wurtzite AlN with Mg on 25% of the cation sites and Sn on 25% of the cation sites, stress-free, one quasi-random Al24Mg12Sn12N48 cell by r2SCAN (remark: the same calculation in r2SCAN+rVV10 missed its lab check) -> ion-clamped dielectric constant perpendicular to c 4.99, out-of-plane optical dielectric constant (parallel to c) 5.22